Li2PbCuF8 (Cmmm) by r²SCAN+U -> mean Bader basin volume (Li) 3.1 Å³, mean Bader basin volume (Pb) 12.8 Å³, mean Bader basin volume (Cu) 9.2 Å³, mean Bader basin volume (F) 14.1 Å³